First-principles data

At the CHGNet 0.3.0+D3(BJ) (machine-learned potential) level, rhombohedral Ga4SSe2Te in R3m ((0001) biaxial strain, ε = -2.4%) shows a strain energy of 6.413 meV atom⁻¹ and an average in-plane normal stress (+ tensile, − compressive) of -1.650 GPa. At the LDA level, monoclinic niobium diarsenide (NbAs2) in C2/m (shear strain of +3% between the [010] and [100] directions) shows a strain energy of 4.270 meV atom⁻¹ and a shear component of the stress tensor of 2.607 GPa. At the PBE level, tetragonal ordered Ge0.125Si0.875 in I-42m ((001)-plane biaxial strain: -1.5%, cell clamped out of plane) shows a strain energy of 6.154 meV atom⁻¹ and an average in-plane normal stress (+ tensile, − compressive) of -3.229 GPa. According to PBEsol, orthorhombic Mg2SeTe3Zn2 in Fmm2 (-1% [100] uniaxial strain) has a strain energy of 0.512 meV atom⁻¹ and a tension-positive uniaxial stress of -0.519 GPa. According to PBEsol, TiNbCo4 in F-43m (+3.6% biaxial strain in the (111) plane, other dimensions held) (remark: doubtful) has a strain energy of 46.55 meV atom⁻¹. At the LDA level, tetragonal CdMg2S4Zn in I-42m ((001) biaxial strain, ε = -1.2%) shows a strain energy of 0.943 meV atom⁻¹ and an average in-plane normal stress (+ tensile, − compressive) of -0.782 GPa. At the PBEsol level, hexagonal S2ScTl in P63/mmc ((0001) biaxial strain, ε = +2%) shows a strain energy of 5.750 meV atom⁻¹ and an average in-plane normal stress (+ tensile, − compressive) of 2.019 GPa. According to PET-OMAD-S (machine-learned potential), Ag2CuSn in Pmn21 (+4.5% shear strain between [001] and [100]) has a strain energy of 3.555 meV atom⁻¹ and a shear component of the stress tensor of 1.421 GPa. At the AM05 level, calcite-type zinc carbonate (-3.6% [0001] uniaxial strain) shows a strain energy of 4.246 meV atom⁻¹ and a tension-positive uniaxial stress of -4.146 GPa. At the PBE level, La2YLuO6 in Pm (-1.6% biaxial strain in the (100) plane) shows a strain energy of 5.632 meV atom⁻¹ and an average in-plane normal stress (+ tensile, − compressive) of -3.836 GPa. At the GFN1-xTB (tight binding) level, monoclinic AsB6N3P2 in Cm ((001) biaxial strain, ε = +1%) shows a strain energy of 3.222 meV atom⁻¹ and an average in-plane normal stress (+ tensile, − compressive) of 5.577 GPa. According to revPBE, a 2D sheet of vanadium(V) oxide (V2O5) (biaxial in-plane strain ε = +0.75%) has a strain energy of 0.673 meV atom⁻¹ and a mean in-plane 2D stress (positive = tensile) of 0.882 N/m.